Computed values

crystal, symmetry, theory, result
rock salt chromium monocarbide, -, r2SCAN+rVV10, cell volume per atom 9 Å³ per atom
orthorhombic InGaSbAs, "Pmc2₁, orthorhombic", r2SCAN, formation energy per atom -0.3 eV/atom